Calculated properties

We ran PBEsol on HSE06 geometries on a Sr–W defect pair (Sr_Hf–W_Hf) in monoclinic HfO₂ (charge -2, spin 1, about C1 symmetry, nucleus: Sr with 7 O at 2.27 to 2.47 Å, part of the defect, 3.34 Å from the atom with the most spin) and found that its ⁸⁷Sr quadrupole coupling e²Qq/h is 47.7 MHz and its N↑ − N↓ in the atom's Voronoi cell is 0.002 electrons.